Calculated properties

| compound | symmetry | case | theory | remark | specific surface energy [J m⁻²] |
|---|---|---|---|---|---|
| (110) Heusler YPd₂Bi surface | - | - | DFT (r2SCAN) | - | 0.9 |
| (112̄2) La₂Cu₃As₃ surface | #182 | - | DFT (r2SCAN) | - | 0.7 |
| (211) Ba₃AuN surface | #221 | alternative termination | r2SCAN+rVV10 | perhaps lowered by a distortion | 0.4 |
| (101) Rb₃TlAs₂ surface | #72 | - | r2SCAN+rVV10 | - | 0.3 |
| CsAu5Sn4 | P-3m1 | (0001) surface | DFT (PBE) | perhaps lowered by a distortion | 0.3 |
| Rb2Si5O11 | C2 | (001) surface | r2SCAN+rVV10 | - | 0.4 |
| (0001) KScCu₂Sn₂ surface | #166 | alternative termination | DFT (r2SCAN) | - | 0.4 |
| CaAuSn | F-43m | (111) surface | DFT (r2SCAN) | - | 0.8 |
| Sc3PdO | Pm-3m | (110) surface | DFT (r2SCAN) | - | 1.2 |
| Ac2RuSiAs | P4/nmm | (001) surface | DFT (r2SCAN) | - | 0.5 |
| (0001) CdI2-type ZrTe₂ surface | - | - | DFT (PBE) | - | 0.0 |
| MgI2 | P-3m1 | (01-11) surface | r2SCAN+rVV10 | perhaps lowered by a distortion | 0.0 |
| Y2PdAg | Fm-3m | (211) surface | DFT (r2SCAN) | - | 1.2 |
| PbZrW2S6 | P63/m | (0001) surface, another cut | DFT (r2SCAN) | may be polar | 0.4 |
| (011̄) ordered Ta₀.₅Nb₀.₅ON surface | #2 | - | r2SCAN+rVV10 | - | 2.0 |
| MoAl12 | Im-3 | (100) surface | DFT (r2SCAN) | - | 1.3 |